PBEsol0 gives Pb_Al (site 1 of 2) in InGaAlN3 (P3m1, No. 156) (substituted fraction x = 1/6) a calculated widest band gap in the vicinity of the Fermi level of 1.034 eV and a calculated highest occupied to lowest unoccupied eigenvalue gap of 0.000 eV. HSE06@PBE gives Li8HfO6 (R-3) a calculated widest band gap in the vicinity of the Fermi level of 7.359 eV and a calculated highest occupied to lowest unoccupied eigenvalue gap of 7.359 eV.